Ni2Pd2Cu [Cmcm, No. 63] was studied in DFT-HSE06 (remark: doubtful: the cell isn't fully relaxed), where its mean atomic volume equals 13.3 Å³/atom.
Ag substituting for Ni in Ti3Ni2Si4 [C2/m] (1 in 8) was studied in DFT-r2SCAN, where its substitution energy equals 2.49 eV.
Within DFT-HSE06, Pb5CdS6 (10-10) [P-3m1, No. 164] (3.6 Å thin film) is found to have an ionisation energy of 4.89 eV.
Within r2SCAN+D3(BJ), Sc8As3PSe4 [R-3m, No. 166] (remark: doubtful: it includes the strain energy of another functional's geometry) is found to have an alloy formation enthalpy from the R-3m parent compounds Sc2AsSe and Sc2PSe of 1.538 meV/atom.
Within DFT-r2SCAN, Ga2AlB2As5 (11-20) [R3m, No. 160] (5.6 Å thin film) is found to have an average nearest-neighbor distance ⟨dNN⟩ of 2.206 Å, a z_max − z_min of the slab's atomic positions of 4.646 Å and a minimum interatomic distance of 1.762 Å.
Ba2Zr3O8 [C2/m] was studied in DFT-r2SCAN, where its enthalpy of formation equals -3.59 eV/atom.
Within r2SCAN+D3(BJ), the (11-20) surface of LaRuSbO6 [P312] (7.9 Å film) is found to have a magnetic moment per atom of 0.22 μ_B/atom.
Within r2SCAN+D4, Se substituting for P (next to 3 Al and 1 In) in InAl2P2Sb [Cm] (1 in 12) (remark: doubtful) is found to have a substitution energy of 0.62 eV.